DFT results

a-Al2O3 with a surface OH coverage of 7.2 per nm², reaction O-H* + AlMe3 → O-AlMe2* + CH4 (AlMe3 = trimethylaluminium), supercell area of 1.11 nm² | ωB97M-V//r²SCAN+rVV10 (remark: r2SCAN+rVV10 missed its lab check on barriers; a lower path may exist; one patch of a glass that a learned potential made; the slab has a lower form) | transition-state energy relative to the separated reactants: -1.33 eV
clean (110) facet of W, reaction [C2H5O]* + Mo(CO)6 → [C2H5O]Mo(CO)5* + CO at a full inhibitor layer of ethanol (bound by EtOH → C2H5O* + ½ H2; 6.7 per nm²), less one molecule per cell,, supercell area of 1.48 nm² | optB88-vdW//r²SCAN+rVV10 (remark: not checked against measurements; from a constrained structure, not a true saddle; the reference layer relaxed to a lower form) | transition-state energy relative to the separated reactants: 3.73 eV | barrier height measured from the adsorbed state: 4.14 eV
amorphous Si3N4 with 4.3 NH2 and 4.3 NH per nm², reaction N-H* + WF6 → N-WF5* + HF at a full inhibitor layer of acetic acid (bound by AcOH + NH2* → C2H3O2* + NH3; 4.3 per nm²), less one molecule per cell,, 1.16 nm² cell | HSE06-D3(BJ)//r²SCAN+rVV10 (remark: not checked against measurements; its edge-sharing tetrahedra may be unusually reactive; one patch of a glass that a learned potential made; the slab has a lower form) | transition-state energy relative to the separated reactants: 0.52 eV | barrier height measured from the adsorbed state: 1.21 eV | ΔE_TS, inhibited minus uninhibited surface, each at its best site: 1.16 eV | reaction energy to the adsorbed products, relative to the separated reactants: -0.97 eV | overall energy change of reaction from isolated reactants to isolated products: -0.39 eV
bare Ru(0001), reaction Hf(NMe2)4 → C8H23HfN4* + H* (by C-H scission; Hf(NMe2)4 = tetrakis(dimethylamido)hafnium) at a full inhibitor layer of 1-hexyne (bound by BuCCH → C6H9* + ½ H2; 6.3 per nm²), less one molecule per cell,, 1.57 nm² cell | rev-vdW-DF2//r²SCAN+rVV10 (remark: not checked against measurements; from a constrained structure, not a true saddle) | transition-state energy relative to the separated reactants: 3.83 eV | barrier height measured from the adsorbed state: 4.35 eV | ΔE_TS, inhibited minus uninhibited surface, each at its best site: 6.67 eV
amorphous Hf2Si2O5N2, reaction Hf-O + H2O → Hf-OH + H-O of one molecule with one Hf-O bond, at one 2.02 Å bond picked for a low transition state, with the attacked Hf bonded to 3 O and 2 N, and the leaving O to 3 Hf at angles of 122° and 133° to the bond | r²SCAN on r²SCAN+rVV10 geometries (remark: barely checked against measurements; a learned potential made the glass; other bonds change too; probably about 0.2 eV too low, to judge by coupled cluster on molecules; the search is unsure in glasses with a metal; the attacked bond doesn't fully break) | barrier height ΔE‡ relative to the infinitely separated molecule and glass: -0.72 eV | activation energy E_a from the lowest-energy pre-reaction state at the bond: 0.82 eV
amorphous SiO2 with 4.1 OH per nm², reaction [C6H4N3]* + Ru(tmm)(CO)3 → [C6H4N3]Ru(tmm)(CO)2* + CO (Ru(tmm)(CO)3 = tricarbonyl(trimethylenemethane)ruthenium) at a full inhibitor layer of benzotriazole (bound by benzotriazole + OH* → C6H4N3* + H2O; 2.1 per nm²), less one molecule per cell,, 1.45 nm² cell | ωB97M-V//r²SCAN+rVV10 (remark: not checked against measurements; a lower path may exist; an unconfirmed saddle; one patch of a glass that a learned potential made; the reference layer relaxed to a lower form; the slab has a lower form) | transition-state energy relative to the separated reactants: 1.17 eV | barrier height measured from the adsorbed state: 1.97 eV
amorphous TiO2 with 4.1 OH per nm², reaction O-[C4H12NSi]* + Ru(EtCp)2 → O-Ru(EtCp)* + [C4H12NSi]EtCp* (Ru(EtCp)2 = bis(ethylcyclopentadienyl)ruthenium) at a full inhibitor layer of bis(dimethylamino)dimethylsilane (bound by SiMe2(NMe2)2 + H* → SiC4H12N* + C2H7N; 2.0 per nm²), less one molecule per cell,, 1.46 nm² cell | rev-vdW-DF2//r²SCAN+rVV10 (remark: not checked against measurements; an unconfirmed saddle; one patch of a glass that a learned potential made) | transition-state energy relative to the separated reactants: 2.67 eV | barrier height measured from the adsorbed state: 3.57 eV
amorphous Al2SiO5, reaction Al-O + H2O → Al-OH + H-O of one molecule with one Al-O bond, lowest found in a search over such bonds | PBE0-D3(BJ) on r²SCAN+rVV10 geometries (remark: barely checked against measurements; a learned potential made the glass; probably about 0.2 eV too low, to judge by coupled cluster on molecules; the search is unsure in glasses with a metal; a higher saddle may lie on the way) | barrier height ΔE‡ relative to the infinitely separated molecule and glass: -1.13 eV
clean (001) surface of C54-type TiSi2, reaction Hf(NEtMe)4 → C12H31HfN4* + H* (by C-H scission, with further changes of bonds; Hf(NEtMe)4 = tetrakis(ethylmethylamido)hafnium), supercell area of 1.57 nm² | r²SCAN+rVV10 (remark: this method missed its lab check on barriers; other bonds change too; the slab has a lower form) | transition-state energy relative to the separated reactants: -2.08 eV
a-HfO2 with a surface OH coverage of 6.7 per nm², reaction O-H* + Hf(NMe2)4 → O-Hf(NMe2)3* + HNMe2 (Hf(NMe2)4 = tetrakis(dimethylamido)hafnium) at a full inhibitor layer of hexanethiol (bound by HexSH + OH* → C6H13S* + H2O; 4.2 per nm²), less one molecule per cell,, supercell area of 1.19 nm² | HSE06-D3(BJ)//r²SCAN+rVV10 (remark: not checked against measurements; an unconfirmed saddle; one patch of a glass that a learned potential made) | transition-state energy relative to the separated reactants: 0.43 eV | barrier height measured from the adsorbed state: 1.24 eV | ΔE_TS, inhibited minus uninhibited surface, each at its best site: 2.49 eV
clean TiN(100), reaction MoF6 → MoF6* (between the inhibitors) at a full inhibitor layer of ethanol (bound by EtOH → C2H5O* + ½ H2; 6.7 per nm²), supercell area of 1.78 nm² | rev-vdW-DF2//r²SCAN+rVV10 (remark: not checked against measurements; the top may be a constrained point on the way into the layer) | transition-state energy relative to the separated reactants: -0.02 eV
CH2-bridged OSG (SiCOH) with CH2 at 25% of the bridging sites (modeled as Si32C16O48H32), reaction Si-C + H2 → Si-H + H-C of one molecule with one Si-C bond, at a typical Si–C linkage of 1.86 Å, target Si bonded to 2 O and 2 C, leaving C to 2 H and 2 Si, with Si–C–X angles of 107°, 110° and 115° | r²SCAN+rVV10 (remark: barely checked against measurements; the glass is a bond-switching model; other bonds change too; probably about 0.2 eV too low, to judge by coupled cluster on molecules) | barrier height ΔE‡ relative to the infinitely separated molecule and glass: 2.92 eV | activation energy E_a from the lowest-energy pre-reaction state at the bond: 2.97 eV
amorphous SiBCN with 8% H (modelled as Si28B24N54C8H10), reaction B-N + HF → B-F + H-N of one molecule with one B-N bond, at one 1.43 Å bond picked as typical, with the attacked B bonded to 3 N, and the leaving N to 3 B at angles of 111° and 123° to the bond | PBE0-D3(BJ) on r²SCAN+rVV10 geometries (remark: barely checked against measurements; the glass is a bond-switching model; this glass's gap and easiest reactions may be those of defects; probably about 0.2 eV too low, to judge by coupled cluster on molecules; the attacked bond doesn't fully break) | barrier height ΔE‡ relative to the infinitely separated molecule and glass: 0.76 eV | activation energy E_a from the lowest-energy pre-reaction state at the bond: 1.51 eV
phosphosilicate glass with one P to eight Si (modelled as Si32P4O74), reaction Si-O + HCl → Si-Cl + H-O of one molecule with one Si-O bond, at one 1.61 Å bond picked as typical, with the attacked Si bonded to 4 O, and the leaving O to 2 Si at an angle of 158° to the bond | PBE0-D3(BJ) on r²SCAN+rVV10 geometries (remark: barely checked against measurements; the glass is a bond-switching model; probably about 0.2 eV too low, to judge by coupled cluster on molecules) | barrier height ΔE‡ relative to the infinitely separated molecule and glass: 1.91 eV | activation energy E_a from the lowest-energy pre-reaction state at the bond: 2.22 eV
clean (110) facet of Mo, reaction GaMe3 → C3H8Ga* + H* (by C-H scission; GaMe3 = trimethylgallium), supercell area of 1.12 nm² | rev-vdW-DF2//r²SCAN+rVV10 (remark: r2SCAN+rVV10 missed its lab check on barriers) | transition-state energy relative to the separated reactants: -1.19 eV
Cu2O(100) surface bearing 5.6 bridging OH groups per nm², representing the native oxide of copper, reaction Ru(cymene)(chd) → C16H21Ru* + H* (by C-H scission; Ru(cymene)(chd) = (1,3-cyclohexadiene)(p-cymene)ruthenium), supercell area of 1.43 nm² | optB88-vdW//r²SCAN+rVV10 (remark: r2SCAN+rVV10 missed its lab check on barriers; a lower path may exist) | transition-state energy relative to the separated reactants: 0.27 eV
adsorbate-free Si(001)-(2×1), reaction AsH3(g) → AsH2* + H* (dissociative adsorption; AsH2 goes to the Ga atom and H to the Si atom) at the two atoms of one dimer (bare Si and bare Ga), surface supercell of 2.36 nm² | HSE06-D3(BJ)//r²SCAN+rVV10 (remark: r2SCAN+rVV10 missed its lab check on barriers; a lower path may exist) | transition-state energy relative to the separated reactants: -0.03 eV | reverse activation barrier E_a(rev): 1.78 eV
Si22C22O33H66 supercell representing low-k OSG (SiCOH) with one terminal methyl per Si, reaction Si-CH3 + H2O → Si-OH + CH4 of one molecule with one Si-CH3 bond, minimum over the sampled bonds of this type | r²SCAN on r²SCAN+rVV10 geometries (remark: barely checked against measurements; the glass is a bond-switching model; probably about 0.2 eV too low, to judge by coupled cluster on molecules) | barrier height ΔE‡ relative to the infinitely separated molecule and glass: 1.64 eV
clean (111) facet of Cu, reaction Ru(EtCp)(NC4H4) → C11H12NRu* + H* (by C-H scission; Ru(EtCp)(NC4H4) = (ethylcyclopentadienyl)(pyrrolyl)ruthenium), supercell area of 0.88 nm² | r²SCAN+rVV10 (remark: this method missed its lab check on barriers; crowded by its periodic images) | transition-state energy relative to the separated reactants: -0.02 eV
porous organosilicate glass (SiCOH) with two methyl groups to three Si (modelled as Si27C18O45H54), reaction Si-CH3 + H2O → Si-OH + CH4 of one molecule with one Si-CH3 bond, at one 1.84 Å bond picked as typical, with the attacked Si bonded to 3 O and 1 C, and the leaving C to 3 H and 1 Si at angles of 111°, 111° and 111° to the bond | rev-vdW-DF2 on r²SCAN+rVV10 geometries (remark: barely checked against measurements; the glass is a bond-switching model; probably about 0.2 eV too low, to judge by coupled cluster on molecules) | barrier height ΔE‡ relative to the infinitely separated molecule and glass: 1.84 eV | activation energy E_a from the lowest-energy pre-reaction state at the bond: 2.25 eV